Calculated properties

We ran r²SCAN+U on Na₂CoTeO₆ (Cc) and found that its mean electron effective mass is 15.00 m_e.